Simulation summary

Compound	Space group	Case	Functional	Remark	Result
Nb3Ir	Pm-3n, #223	antimony-for-iridium substitution, 25% Sb-doped	PBEsol+DMFT	-	long-time d-shell moment in the paramagnet (maximum over sites) 0.108 Bohr magnetons; instantaneous d-shell moment (maximum over sites) 1.734 Bohr magnetons
In3Ga4AlAs8	Amm2, #38	neutral aluminum antisite on the indium site (site 3 of 3), 32-atom supercell	DD-r²SCANH	-	theoretical largest eigenvalue gap in the neighborhood of the Fermi level 1.011 eV; theoretical E_LUMO − E_HOMO 1.011 eV
SrZnSi	P63/mmc, #194	-	DFT-PBEsol	-	density of states within about 0.2 eV of the Fermi energy 0.243 states/eV per atom
Sn8Ge4Pb3Si	Pm, #6	-	DFT (LDA)	doubtful: it includes the strain energy of another functional's geometry	ΔE_mix vs. R-3m Sn2GeSi and R-3m Sn2GePb 2.823 meV atom⁻¹
TiWCoNi	Pmmm	-	DFT-PBEsol	-	cell volume per atom 13 Å³ per atom
La3NPBi	P21/m, #11	-	PET-OMat-S (machine-learned potential)	-	heat of formation -1.3 eV atom⁻¹
Ir3Al4	R-3m	(0001) surface, 20.2 Å film	DFT-PBEsol	-	surface energy σ 1.7 J m⁻²
Cd4ZnS5	I-4	-	DFT-PBEsol	-	Voigt–Reuss–Hill shear modulus 20.05 GPa; Young's modulus E in the Hill approximation 54.49 GPa; elastic constant C11 85.71 GPa; elastic constant C12 50.05 GPa
Sr2ScSbO6	P21/c	(010) surface, 11.4 Å film	DFT-HSE06	-	surface energy σ 1.4 J m⁻²
Y6SbP2S3	P-1	Se substituting for S (site 2 of 2), 1 in 9	rev-vdW-DF2	doubtful: it includes the strain energy of another functional's geometry	substitutional energy 0.6 eV
SrCoGa5	P4/mmm, #123	aluminum-for-gallium substitution (12-fold site), site fraction 1/20	DFT-HSE06	-	substitutional energy 0.3 eV
VMn3Se6	R3	-	DFT-r2SCAN	not the ground state	density of states within about 0.4 eV of the Fermi energy 0.387 states/eV per atom; spin polarization near E_F 99.26 %; largest local magnetic moment (spin contribution) 4.094 Bohr magnetons